{"compound": "polar orthorhombic (Pca21) ZrO2 with Sm on 6.25% of the cation sites and compensating vacancies on 1.56% of the O sites", "system": "stress-free, one SQS (Zr30Sm2O63), homogeneous switching, polar layers become spacers and spacers become polar", "method": "r2SCAN+rVV10", "remark": "not checked against measurements", "transition-state energy for polarization switching, relative to the initial polar state [meV per formula unit]": 33.4, "ΔE between final and initial polarization states, E_final − E_initial, with dopants kept on their original sites [meV per formula unit]": 19.8, "Psp (half the switching charge along c) [μC cm⁻²]": 46.7}
{"compound": "second transition state in the aqueous cleavage of the Si-N bond of Si(OH)3-NH2 (a cluster model of silicon nitride) by acid hydrolysis with H3O⁺", "system": "1 further explicit water, etchant at 1 mol/L, associative path; at this point: Si-N breaks and H transfer", "method": "B3LYP-D4/C-PCM", "Si–N(leaving group) distance [Å]": 3.054, "unsigned wavenumber of the imaginary mode [cm⁻¹]": 114}